We ran PBE0-D3(BJ)/SMD//B3LYP-D4 on the aqueous cleavage of the Sc-O bond of Sc(OH)2(H2O)-OSi(OH)3 (a cluster model of a silicate of Sc) by acid hydrolysis with H3O⁺ (hydrolysis in 1 M etchant with 3 extra explicit solvent waters) (remark: this method missed its lab check; includes the metal's uptake of water; the metal may hold too few waters; forms with a further bridge, which can be much lower, were left out) and found that its G_rel of the reactant complex (RC) at 25 °C, with the infinitely separated reactants set to zero is -68.6 kJ mol⁻¹, its free energy barrier to Sc–O bond breaking measured from the isolated reactants at 25 °C is -20.4 kJ mol⁻¹ and its G_rel of the product complex (25 °C, reference: infinitely separated reactants) is -53.6 kJ mol⁻¹.

When Zn diffusion in the Rh bulk is calculated with DFT (PBEsol) (remark: the same calculation in r2SCAN missed its lab check), the Q = E_f + E_m (E_f = 0 if no defect must form) is 3.82 eV.

We ran DFT (PBEsol) on the band of the O-H stretch of weakly hydrogen-bonded OH bonded to Si (one mode per cell) at the reacting site after the step O-H* + SiH2I2 → O-SiH2I* + HI on α-cristobalite SiO2(101) slab bearing 4.9 single silanols (≡Si-OH) per square nanometer of surface (cell area 1.6 nm²) (remark: not checked against measurements; the product may have lower forms; rough, from few k-points) and found that its infrared band strength per cell, summed over the two in-plane axes is 670 km/mol.

When Si nitride Si-N bond cleavage by HF2⁻ (Si(NH2)3-NH2 cluster, aqueous phase) (etchant at 1 mol/L, no additional explicit waters, associative path other than the lowest found) is calculated with r2SCAN-D4/SMD//B3LYP-D4 (remark: this method missed its lab check; with so few waters the barrier may be far off; ωB97M-V's Si-N barriers are far below those from measured etch rates), the ΔG‡(25 °C, largest rise from reactants or any earlier minimum) is 67.7 kJ mol⁻¹.

We ran DD-RSH-CAM on interstitial Fe in Zn4SeS3 [P-43m] (an ordered alloy) (remark: a lower state may be missing; less sure for a partly filled d or f shell; a charge may not be stable; this method missed its lab check) and found that its trap level E_t − E_v (+1/-1) is 3.60 eV and its trap depth E_c − E_t (+1/-1) is 0.11 eV.

When the complex formed by a Mn-for-Ga substitution and a S-for-N substitution in gallium(III) nitride (GaN) (charge +1, spin 2, about Cs symmetry, nucleus: Ga with 4 N at 1.94 to 1.96 Å, 3.29 Å from the atom with the most spin, mean of 2 alike) is calculated with r2SCAN on HSE06 geometries, the Voronoi atomic spin population ρ is 0.010 electrons.

We ran ωB97M-V/SMD//B3LYP-D4 on the aqueous cleavage of the Si-N bond of Si(NH2)3-NH2 (a cluster model of silicon nitride) by water (6 further explicit waters, in pure water, associative path) (remark: this method missed its lab check; the change with temperature is unreliable; ωB97M-V's Si-N barriers are far below those from measured etch rates) and found that its ΔG‡(80 °C, largest rise from reactants or any earlier minimum) is 80.2 kJ mol⁻¹, its common logarithm of the transition-state theory (TST) rate per bond per second in pure water at 80 °C is 1.0, its ΔG‡(160 °C, largest rise from reactants or any earlier minimum) is 94.0 kJ mol⁻¹ and its common logarithm of the transition-state theory (TST) rate per bond per second in pure water at 160 °C is 1.6.

We ran r2SCAN meta-GGA on an O atom (bonded to 1 In, 1 Ga and 1 Zn; 2.83 Å from the defect) at an O vacancy with one H 2.3 Å away (charge -1; as H on metal; the missing O was bonded to 3 In and 1 Ga; the metals nearest to the vacant site are In at 1.9 Å, In at 1.9 Å, Ga at 2.1 Å, In at 2.6 Å and Ga at 3.6 Å) in amorphous InGaZnO4 (remark: such values missed their lab check; a learned potential made the glass; it may ionize in a larger cell; metals trap two of the electrons, and in HSE06 such forms are almost never as stable as charge +1; the sign means little, as η is near 1) and found that its ¹⁷O quadrupole coupling C_Q (eQV_zz/h) is -5.60 MHz and its quadrupolar asymmetry parameter η_Q is 0.98.

When an Ir-for-Nb substitution in diniobium nitride (Nb2N) [P-31m, no. 162] is calculated with r2SCAN meta-GGA (remark: not checked against measurements), the defect formation energy of dissolved Ir, chemical potentials fixed by bulk Ir and bulk Nb is 2.70 eV.

When 2H-MoSe2 (P63/mmc) with Zr on 4.17% of the Mo sites (6.7×10²⁰ cm⁻³) (bulk layered crystal, periodic array of neutral dopants, at the undoped r2SCAN+rVV10 lattice, no spin-orbit coupling) is calculated with LAK on r2SCAN+rVV10 geometries (remark: not checked against measurements), the separation above the conduction band edge of the valley at 0.25 of the way from K to H, undoped host is 0.172 eV, the doped-minus-undoped energy of the conduction valley at 0.25 of the way from K to H relative to the conduction band edge is 0.015 eV, the depth of the K hole valley below the top of the valence band in the undoped host is 0.315 eV and the doping-induced change in the depth of the K valence valley below the VBM is -0.069 eV.

When wz-ZnO:Li,B with 4.17% Li and 4.17% B as percentages of all cation sites (no applied stress, one quasirandom Zn44Li2B2O48 supercell, lowest-energy route found for polarity inversion of 48 f.u., path unconstrained) is calculated with HSE06 on r2SCAN+rVV10 geometries, the calculated bandgap (at the transition state) is 2.64 eV.

We ran HSE06 on r2SCAN geometries on an O atom (bonded to 2 In and 2 Zn; 2.86 Å from the defect) at interstitial H (charge +1; as a hydroxyl; nearest metals In at 2.6 Å, Zn at 2.6 Å, In at 2.7 Å, In at 2.7 Å and In at 3.0 Å) in amorphous InZnO_x (In/Zn = 2/1) (remark: such values missed their lab check; a learned potential made the glass; includes a lasting rearrangement of the glass) and found that its ¹⁷O quadrupole coupling C_Q (eQV_zz/h) is 2.04 MHz.